DFT results

With DFT (PBEsol), we obtain for the Rh₂Ni₃(001) surface [Immm] (film thickness 12.8 Å) a density of states within about 0.2 eV of the Fermi level of 1.920 states/eV per atom, a spin polarisation near the Fermi level of -28.51 % and a largest spin moment on one atom of 0.713 μB. With AM05, we obtain for Ta₅Pd [P1̄] a density of states within about 0.4 eV of the Fermi level of 0.783 states/eV per atom.